Simulation summary

bilayer of α-In2Se3-type Al2Te3 (fourfold side down) midway between AbBcA BaAcB and AbBcA CbBaC stacking, sites lettered from the bottom, anions in capitals / LDA (remark: not checked against measurements; rough, as the gap is nearly or fully closed) / ΔE relative to AbBcA BaAcB stacking 21.48 meV per unit cell / interlayer spacing d (between the facing atomic planes) 3.462 angstrom / electrostatic potential jump from the vacuum below to the vacuum above -2061.3 mV